MnGa₄ (space group Im-3m, cubic) was studied in r2SCAN, where its pressure dependence ∂νi/∂P of the highest-frequency vibration equals 6.6 cm-1/GPa, its mode Grüneisen parameter γ(ω_max) equals 1.71, its lowest Grüneisen parameter among modes from 50 cm-1 upward equals -0.8 and its modulus of volume elasticity equals 89 GPa.